DFT results

Q: What does LDA give for Al2 Ba1 O6 Ti1 (space group No. 155) (at 4.5 GPa)?
A: The calculated energy gap is 1.54 eV.

Q: What does PET-OMAD-S (machine-learned potential) give for ordered Hf0.5Ti0.5C (space group No. 123) (remark: without LO-TO splitting)?
A: The highest phonon wavenumber at q = 0 (without LO–TO splitting) is 646 cm⁻¹.

Q: What does PBE+D3(BJ) give for Br2 Cl2 Nb1 (space group No. 8)?
A: The VRH shear modulus G is 8.98 GPa and the VRH Young's modulus is 22.88 GPa.

Task: estimate the PBE result for a sheet of Mo1 S2 (in-plane uniaxial ε = +1%, ⊥ shortest lattice translation).
Answer: strain energy 1.006 meV per atom and σ2D (uniaxial, tensile positive) 1.207 N/m

Task: estimate the rev-vdW-DF2 result for C3 Hf1 Nb1 Ta1 (space group No. 156) (-1% uniaxial strain parallel to [0001]).
Answer: density of states within about 0.2 eV of the Fermi energy 0.261 states/eV per atom, strain energy 1.682 meV per atom and σ_uniaxial (tensile > 0) -4.745 GPa

Q: What does r²SCAN give for Pt1 S4 V1 (space group No. 10)?
A: The calculated energy gap is 0.00 eV.

Q: What does PBE+D3(BJ) give for BiVC2 (space group P3m1)?
A: The ΔEf is 0.88 eV/atom.

Q: What does PET-OMat-S (machine-learned potential) give for ordered Cd0.5Zn0.5S0.5Se0.5 (space group No. 156) (biaxially strained by +2% in the (0001) plane)?
A: The lowest optical-branch frequency at the BZ center (negative for an imaginary mode) is 48.47 cm⁻¹.

Task: estimate the LDA result for Cd1 Se1 Sn1 Te1 (space group No. 160).
Answer: density of states within about 0.2 eV of the Fermi energy 0.178 states/eV per atom and mean Fermi speed 5.136 10⁵ m/s

Q: What does PET-OMAD-S (machine-learned potential) give for ordered Mg0.25Cd0.25Zn0.5S (space group No. 6)?
A: The ΔEf is -0.90 eV/atom.

Task: estimate the SevenNet-0 (machine-learned potential) result for Hf1 O4 Ta1 (space group No. 14).
Answer: VRH shear modulus G 58.51 GPa, VRH Young's modulus 160.0 GPa, ν (Hill average) 0.367, longitudinal sound speed in the polycrystalline material 5.438 km s⁻¹, transverse sound velocity vt of the polycrystalline aggregate 2.492 km s⁻¹ and ΘD (elastic) 360.9 K

Q: What does r²SCAN give for MgZnO2 (space group P3m1) (-3% biaxial strain in the (10-10) plane, other dimensions held) (remark: without LO-TO splitting)?
A: The highest phonon wavenumber at q = 0 (without LO–TO splitting) is 713 cm⁻¹.

Task: estimate the MACE-MPA-0 (machine-learned potential) result for ordered Ta0.5Nb0.5O2 (space group No. 113).
Answer: lowest optical-branch frequency at the BZ center (negative for an imaginary mode) 96.61 cm⁻¹

Q: What does PET-OMAD-S+D3(BJ) (machine-learned potential) give for ordered In0.5Al0.5P0.5As0.5 (space group No. 160) (biaxially strained by -1% in the (0001) plane)?
A: The strain energy is 1.911 meV per atom and the avg. in-plane stress (+ = tension) is -1.380 GPa.

Q: What does PET-OMAD-S (machine-learned potential) give for GaAl4As5 (space group Cm)?
A: The ΔEf is -0.40 eV/atom.

Q: What does r2SCAN+rVV10 give for Pb3ZrSn2O9 (space group Cmmm)?
A: The calculated direct gap Eg,dir is 3.101 eV.

Task: estimate the PBEsol result for Ge1 Hf3 O8 (space group No. 65) (remark: doubtful).
Answer: directionally averaged hole effective mass (harmonic mean) 0.818 mₑ

Task: estimate the MACE-MPA-0 (machine-learned potential) result for Ge1 Ni1 Ru1 Si1 (space group No. 6) (biaxially strained by -1% in the (001) plane).
Answer: strain energy 2.235 meV per atom and avg. in-plane stress (+ = tension) -2.655 GPa

Q: What does r²SCAN give for ordered SrHf0.5Ti0.5O3 (space group No. 87)?
A: The average electron effective mass is 0.82 mₑ.

Q: What does MACE-MPA-0 (machine-learned potential) give for F8 Mg1 Mn3 (space group No. 71)?
A: The bulk elastic modulus is 84 GPa.

Q: What does PBE give for ordered Ge0.5Si0.5O2 (space group No. 69) (at 8 GPa)?
A: The calculated direct gap Eg,dir is 4.643 eV.

Q: What does HSE06 give for a sheet of Cl2 Mn1 (lattice parameters set to CoCl2 values)?
A: The calculated energy gap is 3.84 eV.

Q: What does PBEsol give for InGaAl4N6 (space group P3m1) (+2.4% biaxial strain in the (11-20) plane, other dimensions held)?
A: The average electron effective mass is 0.25 mₑ.

Q: What does r²SCAN give for Ag1 Br5 Li4 (space group No. 166) (lattice parameters set to Li4AgCl5 values) (remark: doubtful)?
A: The directionally averaged hole effective mass (harmonic mean) is 1.383 mₑ.